Computed values

W(110) (clean surface), surface W atom (bonded to 10 W, and to C of the adsorbate; level with the adsorbate-free surface's top heavy atom) beside intact adsorbed 1,2,4-triazole, coverage 0.88 × 10¹⁴ cm⁻²
functional: r2SCAN on r2SCAN+rVV10 geometries
Bader charge of W (ground state): 0.14 e
Bader charge of W (with the core hole, counting its charge): -0.45 e